When a neutral Mo vacancy in Nb2MoRu9 in P4/mmm (48-atom cell) is calculated with GGA-PBEsol, the density of states within about 0.4 eV of the Fermi level is 1.106 states/eV per atom.
We ran AM05 on Mg_Pd^0 (5-fold site) in Ge4MgPd3Sr2 in P-4m2, No. 115 (supercell size: 30 atoms) and found that its density of states within about 0.4 eV of the Fermi level is 0.471 states/eV per atom.
When the (10-10) surface of Sc6ZnTe2 in P-62m (20.0 Å film) is calculated with HSE, the density of states within about 0.2 eV of the Fermi level is 0.684 states/eV per atom.
When a (010) slab of BrFr2N2 in C2/m, No. 12 (7.4-Å-thick slab) is calculated with GGA-PBEsol, the work function is 1.83 eV.
We ran WC on Vac_Cl^0 (site 2 of 2) in Cl5Cs2Ni in I4mm, No. 107 (supercell size: 32 atoms) and found that its net spin moment of the cell is 5.047 μB and its largest spin moment on one atom is 1.496 μB.
We ran SevenNet-0+D3(BJ) (machine-learned potential) on Au_Si in O2Si in I-42d, No. 122 (1 out of 16) and found that its substitution energy is 10.90 eV.
We ran HISS on Vac_Pt^0 (5-fold site) in BaGa2Pt2 in P4/nmm, No. 129 (supercell size: 30 atoms) and found that its density of states within about 0.4 eV of the Fermi level is 0.413 states/eV per atom.
When a neutral In vacancy (next to 3 Gd and 6 Mg) in MgGdIn in P-62m (27-atom cell) is calculated with r²SCAN, the net spin moment of the cell is 65.88 μB and the largest spin moment on one atom is 6.922 μB.
We ran HSE on a (100) slab of CdMgO6Zn4 in C2/m, No. 12 (13.0-Å-thick slab) and found that its ionization energy is 6.16 eV.
We ran DFT-LDA on Al2La6NO in Fm-3m, No. 225 and found that its density of states within about 0.4 eV of the Fermi level is 0.530 states/eV per atom.
When Cr3Si-type PtV3 is calculated with GGA-PBEsol, the formation energy is -0.43 eV/atom.
We ran BEEF-vdW on Vac_Zr^0 in Cu2ZnZr2 in P4/mbm, No. 127 (30-site supercell, all Δμ = 0 relative to the elemental phases) (remark: doubtful: it includes the strain energy of another functional's geometry) and found that its formation energy is 2.02 eV.
When a (110) slab of BiTaTi2 in P4/mmm, No. 123 (12.3-Å-thick slab) is calculated with HSE, the work function is 4.22 eV.
When Se_Ru in pyrite-type O2Ru (6.25% Se doping) is calculated with r²SCAN, the density of states within about 0.4 eV of the Fermi level is 0.495 states/eV per atom.
We ran MS0 on Vac_Rh^0 in Fe2Ir9Rh in P4/mmm, No. 123 (supercell size: 48 atoms) and found that its density of states within about 0.4 eV of the Fermi level is 1.006 states/eV per atom, its spin polarisation near the Fermi level is 17.37 % and its largest spin moment on one atom is 3.064 μB.
When Vac_Zn^0 in Si3SrZn4 in P4/mmm, No. 123 (supercell size: 32 atoms) is calculated with GGA-PBEsol, the density of states within about 0.4 eV of the Fermi level is 0.247 states/eV per atom.